Compound & Space group & System & Theory & Remark & Hole conductivity effective mass (directional harmonic mean) [m0] \\
\hline
Mg₂CdSn₃O₆ & Cm & under +2.25% shear between [100] and [010] & HSE06+D3 & doubtful & 0.823 \\